## titanium molybdenum boride TiMoB2 [Amm2, no. 38]
DFT-r2SCAN results
R at λ = 450 nm: 44 %
R at λ = 550 nm: 51 %
R at λ = 633 nm: 57 %
R at λ = 650 nm: 58 %

## intermetallic Cu3Al [R-3m, no. 166]
DFT-r2SCAN results
V/N: 12 Å³/atom

## intermetallic Fe4Ni7Pt [P-1, no. 2]
DFT-r2SCAN results
magnetic moment: 1.4 Bohr magnetons per atom

## Tl2ZrBr4Cl2 [C2/m, no. 12]
DFT-HSE06 results
calculated minimum direct band gap: 3.78 eV
calculated energy gap including spin-orbit interaction: 3.60 eV
calculated minimum vertical band gap in the presence of SOC: 3.72 eV